Computed values

When Cu2InAlO4 (P-3m1) is calculated with PBE, the a-axis lattice constant is 3.110 Å, the c is 11.64 Å, the density is 5.668 g/cm3 and the mean distance to the closest neighbouring atom is 1.916 Å.
We ran LDA on a sheet of Bi2Te3 and found that its a-axis lattice constant is 4.298 Å, its mean distance to the closest neighbouring atom is 3.051 Å and its separation of the outermost nuclei along the surface normal is 7.458 Å.
When SnSi2O6 (C2, no. 5) is calculated with PBE, the a-axis lattice constant is 9.363 Å, the lattice constant b is 4.963 Å, the c is 5.765 Å, the density is 3.358 g/cm3, the mean distance to the closest neighbouring atom is 1.669 Å and the β (conventional cell) is 90.74 deg.
We ran PBEsol on AlYSc2Sb4 (Pmmm, no. 47) (at p = 5 GPa) and found that its a-axis lattice constant is 4.009 Å, its lattice constant b is 5.796 Å, its c is 8.184 Å, its density is 6.050 g/cm3, its mean distance to the closest neighbouring atom is 2.821 Å and its ⟨d_NN⟩ (Sb site, 6-fold coordination) is 2.877 Å.
We ran PBEsol on ordered Ga0.375Al0.625N (Cm, no. 8) (under biaxial strain of -0.5% in the (001) plane) and found that its a-axis lattice constant is 20.89 Å, its lattice constant b is 3.123 Å, its c is 5.445 Å, its density is 4.412 g/cm3, its mean distance to the closest neighbouring atom is 1.897 Å and its shortest Al–X distance (X in the first shell) is 1.882 Å.
When Nb2WCN2 (P3m1) (+0.8% uniaxial strain along [0001]) is calculated with PBE, the a-axis lattice constant is 2.944 Å, the c is 8.709 Å, the density is 10.40 g/cm3, the mean distance to the closest neighbouring atom is 2.211 Å, the shortest Nb–X distance (X in the first shell) is 2.221 Å and the distance from Nb to its farthest first-shell neighbor is 2.287 Å.
When Al3Co4Si (R3, no. 146) (under biaxial strain of -0.8% in the (0001) plane) is calculated with PBE, the a-axis lattice constant is 6.452 Å, the c is 7.824 Å, the density is 6.088 g/cm3, the mean distance to the closest neighbouring atom is 2.344 Å, the shortest Al–X distance (X in the first shell) is 2.372 Å and the distance from Al to its farthest first-shell neighbor is 2.834 Å.
As measured, InNa (B32, Fd-3m) has a density of 4.7 g/cm³. When InNa (C2/m, no. 12) is calculated with PBE, the a-axis lattice constant is 11.92 Å, the lattice constant b is 10.87 Å, the c is 3.436 Å, the density is 4.130 g/cm3, the mean distance to the closest neighbouring atom is 3.184 Å and the β (conventional cell) is 95.18 deg.
We ran PBE on ordered Cd0.5Hg0.5Se (P3m1, no. 156) (-2.4% uniaxial strain parallel to [1-100]) and found that its a-axis lattice constant is 4.348 Å, its c is 7.235 Å, its density is 6.487 g/cm3, its mean distance to the closest neighbouring atom is 2.686 Å, its shortest Hg–X distance (X in the first shell) is 2.695 Å and its distance from Hg to its farthest first-shell neighbor is 2.712 Å.
In experiments on AlSb (F-43m) at ambient pressure, the density is 4.28 g/cm³. In experiments on AlSb (zincblende, F-43m) at ambient pressure, a = 6.138 Å (300 K). When B3 AlSb (at p = 1.5 GPa) is calculated with r2SCAN, the a-axis lattice constant is 6.119 Å, the density is 4.311 g/cm3, the mean distance to the closest neighbouring atom is 2.650 Å, the shortest Sb–X distance (X in the first shell) is 2.650 Å, the distance from Sb to its farthest first-shell neighbor is 2.650 Å and the ΔV/V_0 is -2.486 %.
We ran r2SCAN on WBa3S6 (Fm-3m, no. 225) (at p = 3 GPa) and found that its a-axis lattice constant is 10.34 Å, its density is 4.741 g/cm3, its mean distance to the closest neighbouring atom is 2.655 Å, its shortest Ba–X distance (X in the first shell) is 2.826 Å, its distance from Ba to its farthest first-shell neighbor is 3.662 Å and its ΔV/V_0 is -4.947 %.
We ran PBEsol on CuPt-type In0.5Ga0.5P and found that its a-axis lattice constant is 3.998 Å, its c is 19.68 Å, its density is 4.507 g/cm3, its mean distance to the closest neighbouring atom is 2.402 Å, its shortest P–X distance (X in the first shell) is 2.347 Å and its distance from P to its farthest first-shell neighbor is 2.542 Å.